DFT results

Within HISS, V_O + H near the interface of a-HfO2 on a-SiO2 (5.5 Å into the amorphous SiO2 from interface 1) (remark: one site in one model; shallow levels aren't counted; the passivant doesn't stay bonded at the defect; its depth differs with its charge) is found to have a most stable defect charge state with the Fermi energy at the amorphous HfO2 valence-band edge of 3 e and a stable charge state at the CBM of amorphous HfO2 of -1 e.

near-interface Hf_Al in an a-HfO2/a-Al2O3 stack (0.4 Å into the amorphous Al2O3 from interface 1, at a site bonded to 5 O) was studied in HISS (remark: one site in one model; shallow levels aren't counted), where its most stable defect charge state with the Fermi energy at the amorphous HfO2 valence-band edge equals 1 e and its stable charge state at the CBM of amorphous HfO2 equals -1 e.